compound & symmetry & system & theory & remark & result \\
\hline
tungstenite (tungsten disulfide) & P6$_{3}$/mmc, #194 & interstitial Ru & r²SCAN+rVV10 with HSE06 band edges & a lower state may be missing; less sure for a partly filled d or f shell; a charge may not be stable & transition level above valence band (+2/+1) 0.21 eV; transition level below conduction band (+2/+1) 1.37 eV; transition level above valence band (+1/0) 0.42 eV; transition level below conduction band (+1/0) 1.16 eV; transition level above valence band (-1/-2) 1.28 eV; transition level below conduction band (-1/-2) 0.30 eV \\
Si(100)-(2×1) with one Cl on each dimer atom and adsorbed SiH$_{2}$I$_{2}$ & - & adsorbed without dissociation, 0.85/nm² & r²SCAN+rVV10 & at best metastable, as a reacted form is lower in r2SCAN+rVV10 & shortest nonbonded distance from adsorbate I to surface Cl 3.84 Å; largest change in I-Si bond length on adsorption 0.008 Å; largest change in Si-H bond length on adsorption 0.001 Å \\
Al-doped rutile TiO$_{2}$ with 2 Al replacing Ti and 1 O vacancy per 8 formula units & - & -2% biaxially strained (100) film, most stable arrangement identified, space group P1, axes as in ideal rutile, single-domain state at constant strain and 0 K & DFT-PBEsol & the same calculation in r2SCAN+rVV10 missed its lab check; undoped rutile TiO2 comes out much too soft & mean static permittivity 39.7; static permittivity normal to the film 30.7; static permittivity along a 30.8; static permittivity along b 27.7; static permittivity along c 60.7 \\
splitting of CHC(C)CH* into co-products CHCC* and CH* on the (111) face of molybdenum & - & - & rev-vdW-DF2 & the barrier may be too low, as DFT didn't follow the whole path & C-C distance in the transition state (breaking bond) 2.07 Å; magnitude of the transition state's imaginary frequency (rigid slab) 327 cm-1; net Bader charge on the adsorbate in the transition state -2.48 e; zero-point correction to the forward barrier -0.08 eV \\
hydroxylated monoclinic ZrO$_{2}$($\bar{1}$11) with 4.5 bridging OH nm⁻² & - & tricarbonyl(trimethylenemethane)ruthenium adsorbed on a full inhibitor layer of aniline (bound by aniline + OH* → C6H6N* + H2O; 2.3 per nm²), less one molecule per cell,, 1.33 nm² periodic slab model & ωB97M-V//r²SCAN+rVV10 & not checked against measurements & molecular adsorption energy (negative if bound) -1.07 eV \\
alpha-beryllium oxide & - & Cl at the O position, charge state +1, free-carrier scattering neglected, defect concentration 1 × 10²⁰ cm⁻³ & r²SCAN + T-matrix and Boltzmann transport & this method missed its lab check on dopants that give free carriers; the defect's scattering is probably a little low & mean phonon-defect scattering rate from the force-constant change alone (3 THz) 0.15 ns⁻¹; mean phonon-defect scattering rate from the force-constant change alone (4 THz) 0.54 ns⁻¹; mean phonon-defect scattering rate from the force-constant change alone (6 THz) 3.5 ns⁻¹; mean phonon-defect scattering rate from the force-constant change alone (8 THz) 21 ns⁻¹; mean phonon-defect scattering rate from the force-constant change alone (12 THz) 62 ns⁻¹; mean phonon-defect scattering rate from the force-constant change alone (16 THz) 66 ns⁻¹ \\
solid Zr(C12H22N2Si2)2 & - & molecular crystal, space group C2/c, 2 formula units per primitive cell & rev-vdW-DF2 & this method missed its lab check on differences between like compounds; this functional's sublimation energies depend on the pseudopotentials & static sublimation energy (no vibrations) 168.3 kJ/mol; sublimation enthalpy at 298 K (estimated as the static energy minus 2RT) 163.4 kJ/mol; energy to separate the crystal into unrelaxed molecules 176.4 kJ/mol; energy change of a free molecule on relaxing from its shape in the crystal -8.1 kJ/mol \\
a-InGaZnO$_{4}$ cooled at a rate of 3 × 10¹² K/s & - & O atom (bonded to 2 In and 2 Ga at 2.01 to 2.34 Å), defect-free, melt-quenched sample 8 & DFT-r2SCAN & such values missed their lab check; a learned potential made the glass & quadrupole coupling C_Q of ¹⁷O -1.77 MHz; field-gradient asymmetry η 0.61 \\